3C-carborundum (#216), C interstitial, 3C polytype, charge 0, D2d symmetry / PBEsol at r2SCAN's lattice (remark: the ground state's spin is unsure) / bond length r(C–C) in the defect center: 1.370 angstrom
carbon (#227), B on a lattice site neighboring a C interstitial, charge 0, C1 but nearly Cs symmetry / r2SCAN / length of the defect's shortest C-C bond: 1.254 angstrom / average distance between the defect B atom and 3 neighboring C atoms: 1.554 angstrom / net spin magnetic moment: 1 μ_B
bare (111) face of Cu2O, C atom (bonded to 2 C and N) of intact adsorbed aniline, coverage 0.81 per nm² / r2SCAN+rVV10 (remark: another termination may be more stable; the surface is metastable, as it has a lower form; includes a rearrangement of the slab) / length of the C–C bond: 1.39 angstrom / C–N bond length: 1.45 angstrom / perpendicular height above the outermost heavy atom of the adsorbate-free substrate: 1.9 angstrom
sapphire (aluminum(III) oxide), C incorporated on the O sublattice neighboring C incorporated on the O sublattice, charge 0, C1 symmetry / r2SCAN / bond length r(C–C) in the defect center: 1.439 angstrom / net spin magnetic moment: 2 μ_B
ferroelectric orthorhombic hafnium(IV) oxide, C incorporated on the O sublattice neighboring C incorporated on the O sublattice, charge +4, at a 4-fold site of O, C1 symmetry / PBEsol at r2SCAN's lattice / bond length r(C–C) in the defect center: 1.354 angstrom